1. hexagonal Fe$_3$Al$_2$Si(10$\bar{1}$0) surface (space group P6$_3$/mmc), t$_{film}$ = 4.1 Å: DFT (LDA) magnetic moment 1.02 μB/atom